Simulation summary

trigonal Hf2TaSe3Te3 (space group P3m1, #156), -4.5% biaxial strain in the (0001) plane by optB88-vdW (remark: doubtful) => D(E) averaged from about 0.2 eV below to about 0.2 eV above EF 0.452 states/eV per atom
tetragonal Pd4AuGaP (space group P4/mmm, #123) by PBEsol (remark: doubtful) => D(E) averaged from about 0.2 eV below to about 0.2 eV above EF 0.360 states/eV per atom
BaCuP (space group P63/mmc) by r2SCAN-L => D(E) averaged from about 0.2 eV below to about 0.2 eV above EF 0.108 states/eV per atom
orthorhombic CaScNi2Al4 (space group Amm2, #38) by MS2 => D(E) averaged from about 0.2 eV below to about 0.2 eV above EF 0.494 states/eV per atom
trigonal MgLaAg2Cu2 (space group P-3m1, #164), on the lattice of MgLaAg2Zn2 by r2SCAN => D(E) averaged from about 0.2 eV below to about 0.2 eV above EF 0.416 states/eV per atom
cubic HfTa3CN3 (space group Pm-3m, #221) by LDA => D(E) averaged from about 0.2 eV below to about 0.2 eV above EF 0.379 states/eV per atom
trigonal Sc2MnRu2Sn (space group P-3m1, #164) by r2SCAN => D(E) averaged from about 0.2 eV below to about 0.2 eV above EF 0.256 states/eV per atom, spin polarisation in the vicinity of the Fermi level -23.65 %, largest local magnetic moment (spin contribution) 3.755 μB
tetragonal TaRu2Si (space group P4/mmm, #123), on the lattice of WRu2Si by r2SCAN => D(E) averaged from about 0.2 eV below to about 0.2 eV above EF 0.680 states/eV per atom, mean carrier speed at the Fermi energy 4.998 10⁵ m/s